Computed values

compound & case & theory & remark & free-surface segregation energy from a substitutional site in bulk Rh (negative if bound) (solute at its most stable site on either fracture surface) [eV] \\
\hline
Pd impurity in the Σ5 (001) twist GB of fcc Rh & one solute atom per 0.72 nm² & r²SCAN & not checked against measurements & -0.64 \\